DFT results

1. B2BeO4 in P21/m: the RPA on formation and cohesion (on r²SCAN's orbitals) formation energy in the random phase approximation -2.74 eV atom⁻¹, RPA cohesive energy 6.19 eV atom⁻¹
2. GePd5Tl in P4/mmm: the RPA on formation and cohesion (on r²SCAN's orbitals) formation energy in the random phase approximation -0.39 eV atom⁻¹, RPA cohesive energy 3.81 eV atom⁻¹
3. Hf3AlN in Cmcm: the RPA on formation and cohesion (on r²SCAN's orbitals) formation energy in the random phase approximation -0.95 eV atom⁻¹, RPA cohesive energy 6.35 eV atom⁻¹
4. Be2AlF7 in R-3: the RPA on formation and cohesion (on r²SCAN's orbitals) formation energy in the random phase approximation -3.62 eV atom⁻¹, RPA cohesive energy 5.09 eV atom⁻¹
5. LaIr2Al3 in Cmcm: the RPA on formation and cohesion (on r²SCAN's orbitals) formation energy in the random phase approximation -0.85 eV atom⁻¹
6. BiCa2In5 in Pbam: the RPA on formation and cohesion (on r²SCAN's orbitals) (remark: from fcc In) formation energy in the random phase approximation -0.34 eV atom⁻¹
7. Ce3HfO8 in Pm-3m: the RPA on formation and cohesion (on r²SCAN's orbitals) formation energy in the random phase approximation -3.65 eV atom⁻¹
8. AlSbO4 (aluminium antimonate) in R32: the RPA on formation and cohesion (on r²SCAN's orbitals) formation energy in the random phase approximation -2.00 eV atom⁻¹, RPA cohesive energy 4.63 eV atom⁻¹
9. InMoF6 in R-3: the RPA on formation and cohesion (on r²SCAN's orbitals) (remark: from fcc In) formation energy in the random phase approximation -2.51 eV atom⁻¹
10. Ta3Te in P4/nmm: the RPA on formation and cohesion (on r²SCAN's orbitals) formation energy in the random phase approximation -0.18 eV atom⁻¹, RPA cohesive energy 6.79 eV atom⁻¹
11. Ca2Pd3Ge in R-3m: the RPA on formation and cohesion (on r²SCAN's orbitals) formation energy in the random phase approximation -0.77 eV atom⁻¹, RPA cohesive energy 3.72 eV atom⁻¹
12. PtSe in P42/mmc: the RPA on formation and cohesion (on r²SCAN's orbitals) formation energy in the random phase approximation -0.32 eV atom⁻¹, RPA cohesive energy 4.30 eV atom⁻¹
13. Sc12Ni5In in Immm: the RPA on formation and cohesion (on r²SCAN's orbitals) (remark: from fcc In) formation energy in the random phase approximation -0.36 eV atom⁻¹
14. YZrNi2Si2 in Pmn21: the RPA on formation and cohesion (on r²SCAN's orbitals) (remark: from hcp Zr) formation energy in the random phase approximation -0.81 eV atom⁻¹
15. Sc2TaN3 in P63/mmc: the RPA on formation and cohesion (on r²SCAN's orbitals) formation energy in the random phase approximation -1.88 eV atom⁻¹, RPA cohesive energy 6.92 eV atom⁻¹
16. B16Rh9Sc5Y4Zr2 in P6/mmm: the RPA on formation and cohesion (on r²SCAN's orbitals) (remark: from hcp Zr) formation energy in the random phase approximation -0.84 eV atom⁻¹